Within PBE+D3, a neutral S vacancy (site 2 of 4) in Zn3S2Se [P3m1] (36-atom cell, from the pure elements) (remark: doubtful: it includes the strain energy of another functional's geometry) is found to have a ΔE$_{f}$ of 3.87 eV.

Within SevenNet-l3i5 (machine-learned potential), neutral V$_\text{Sc}$ (site 1 of 4) in ordered Sc$_{0.75}$In$_{0.25}$N [C2/m, #12] (32-atom supercell, referenced to the pure elements) is found to have a ΔE$_{f}$ of 6.94 eV.

Within PET-OMat-S (machine-learned potential), neutral V$_\text{Ge}$ (next to 2 Ge and 2 Si) in Ge$_{2}$Si$_{7}$C [Cm, #8] (30-atom supercell, referenced to the pure elements) is found to have a ΔE$_{f}$ of 1.78 eV.

Neutral V$_\text{Se}$ in Zn$_{4}$Se$_{2}$TeS [I$\bar{4}$2m, #121] (32-atom supercell, referenced to the pure elements) was studied in DFT-PBEsol, where its ΔE$_{f}$ equals 3.45 eV.

Neutral V$_\text{Si}$ (site 2 of 4) in CSi$_{4}$ [C2/m, #12] (Si-rich limit, 30-atom supercell) was studied in DFT-r2SCAN, where its ΔE$_{f}$ equals 1.22 eV.

Neutral V$_\text{Ru}$ (site 1 of 2) in ordered W$_{0.5}$Mo$_{0.5}$Ru$_{3}$ [P$\bar{6}$m2, #187] (24-atom supercell, referenced to the pure elements) was studied in DFT-PBE, where its ΔE$_{f}$ equals 2.76 eV.

Within DFT-r2SCAN, neutral V$_\text{Si}$ (site 2 of 4) in ordered Zr$_{0.5}$Ti$_{0.5}$Si$_{2}$ [Amm2, #38] (30-atom supercell, referenced to the pure elements) is found to have a ΔE$_{f}$ of 0.80 eV.

Within DFT-PBEsol, neutral Ti$_\text{Ta}$ in TiTaO$_{4}$ [Cmmm, #65] (24-atom supercell, referenced to the pure elements) is found to have a ΔE$_{f}$ of -1.47 eV.

Neutral V$_\text{P}$ in 3C-gallium phosphide (P-rich limit, 32-atom supercell) was studied in revPBE (remark: doubtful: it includes the strain energy of another functional's geometry), where its ΔE$_{f}$ equals 3.31 eV.

Neutral V$_\text{N}$ (next to 1 In and 5 Sc) in ordered Sc$_{0.6}$In$_{0.4}$N [C2/m, #12] (30-atom supercell, referenced to the pure elements) was studied in SevenNet-l3i5 (machine-learned potential), where its ΔE$_{f}$ equals 3.14 eV.

Neutral Li$_\text{i}$ in BiSb$_{3}$S$_{3}$Te$_{3}$ [P1, #1] (30-atom supercell, referenced to the pure elements) was studied in PBE+D3(BJ), where its ΔE$_{f}$ equals -0.87 eV.

A neutral Se vacancy defect in ordered WS₀.₅Se₀.₅Te [P3m1, no. 156] (pure-element reservoirs, 24-atom supercell) was studied in optB88-vdW (remark: doubtful: it includes the strain energy of another functional's geometry), where its ΔE$_{f}$ equals 3.11 eV.

Within DFT-PBEsol, a neutral C interstitial in A15 Nb3Ge [Pm-3n] (32-atom cell, Nb-rich) is found to have a ΔE$_{f}$ of 1.19 eV.

Neutral V$_\text{Se}$ (next to 1 Ga and 3 In) in ScInGa$_{2}$Se$_{6}$ [P$\bar{3}$m1, #164] (40-atom supercell, referenced to the pure elements) was studied in MACE-MPA-0 (machine-learned potential), where its ΔE$_{f}$ equals 0.77 eV.

Within DFT-PBE, a neutral N vacancy (site 3 of 4) in Ge3Si3N8 [Imm2] (28-atom cell, from the pure elements) is found to have a ΔE$_{f}$ of 3.94 eV.

A neutral Te vacancy in SnGeSTe [R3m] (28-atom cell, from the pure elements) was studied in DFT-PBE, where its ΔE$_{f}$ equals 2.02 eV.

Within DFT-PBEsol, neutral V$_\text{Al}$ (next to 3 As and 1 P) in ordered AlAs$_{0.5}$P$_{0.5}$ [P3m1, #156] (36-atom supercell, referenced to the pure elements) (remark: doubtful: it includes the strain energy of another functional's geometry) is found to have a ΔE$_{f}$ of 4.13 eV.

Neutral B$_\text{i}$ in Na$_{2}$Au$_{2}$PbGe [Cm, #8] (24-atom supercell, referenced to the pure elements) was studied in optB86b-vdW (remark: doubtful: it includes the strain energy of another functional's geometry), where its ΔE$_{f}$ equals 1.95 eV.

Neutral V$_\text{Ge}$ (site 2 of 2) in 4H-germanium [P6$_{3}$/mmc, #194] (32-atom supercell, referenced to the pure elements) was studied in GFN1-xTB (tight binding), where its ΔE$_{f}$ equals 0.78 eV.

Neutral Sc$_\text{Mg}$ (7-fold site) in RbMg$_{4}$ScAs$_{4}$ [P2/m, #10] (30-atom supercell, referenced to the pure elements) was studied in DFT-PBEsol, where its ΔE$_{f}$ equals -0.50 eV.

Within PET-MAD-S 1.6 (machine-learned potential), neutral V$_\text{N}$ (site 2 of 2) in TaNbN [Cm, #8] (27-atom supercell, referenced to the pure elements) is found to have a ΔE$_{f}$ of 3.89 eV.

Within DFT-PBEsol, a neutral C interstitial in Be4ReGa [F-43m] (24-atom cell, from the pure elements) (remark: doubtful) is found to have a ΔE$_{f}$ of 1.62 eV.

Neutral O$_\text{i}$ in GaAlO$_{3}$ [R$\bar{3}$, #148] (40-atom supercell, referenced to the pure elements) was studied in DFT-PBEsol, where its ΔE$_{f}$ equals 3.14 eV.

Neutral Mo$_\text{W}$ (site 2 of 3) in W$_{3}$MoS$_{2}$Se$_{6}$ [Pm, #6] (24-atom supercell, referenced to the pure elements) was studied in r²SCAN+rVV10 (remark: doubtful: it includes the strain energy of another functional's geometry), where its ΔE$_{f}$ equals -0.42 eV.

Neutral O$_\text{i}$ in MgSiP$_{2}$O$_{8}$ [Amm2, #38] (24-atom supercell, referenced to the pure elements) was studied in PBEsol+D3 (remark: doubtful: it includes the strain energy of another functional's geometry), where its ΔE$_{f}$ equals 2.50 eV.

Neutral V$_\text{O}$ (site 1 of 3) in potassium tungstate [C2/m, #12] (28-atom supercell, referenced to the pure elements) was studied in r²SCAN+D3(BJ) (remark: doubtful: it includes the strain energy of another functional's geometry), where its ΔE$_{f}$ equals 5.13 eV.

A neutral F interstitial in LiIO3 [P63] (30-atom cell, from the pure elements) was studied in MS2 (remark: doubtful: it includes the strain energy of another functional's geometry), where its ΔE$_{f}$ equals 0.22 eV.

Neutral H$_\text{i}$ in lead metagermanate [C2/m, #12] (30-atom supercell, referenced to the pure elements) was studied in DFT-PBEsol, where its ΔE$_{f}$ equals -0.07 eV.

Neutral S$_\text{i}$ in Cd$_{3}$Zn$_{3}$S$_{2}$Te$_{4}$ [P3m1, #156] (36-atom supercell, referenced to the pure elements) was studied in PET-OMAD-S (machine-learned potential), where its ΔE$_{f}$ equals 1.00 eV.

Within DFT-PBEsol, neutral In$_\text{Ga}$ (next to 1 As and 3 Sb) in In$_{2}$Ga$_{2}$AsSb$_{3}$ [P1, #1] (32-atom supercell, referenced to the pure elements) is found to have a ΔE$_{f}$ of 0.14 eV.

Within SevenNet-l3i5 (machine-learned potential), neutral v$_\text{S}$ (site 3 of 4) in V$_{2}$S$_{2}$SeTe [P3m1, #156] (36-atom supercell, referenced to the pure elements) (remark: doubtful: it includes the strain energy of another functional's geometry) is found to have a ΔE$_{f}$ of 0.93 eV.

Neutral Cu$_\text{Se}$ in stannite CuZn$_{2}$InSe$_{4}$ (32-atom supercell, referenced to the pure elements) was studied in DFT-r2SCAN, where its ΔE$_{f}$ equals 3.91 eV.